Computed values

Hf4NbWAl6 [C2/m] by HSE → theoretical VBM–CBM gap 0.00 eV
MgB2GeN4 [I-42m] by M06-2X → theoretical VBM–CBM gap 7.30 eV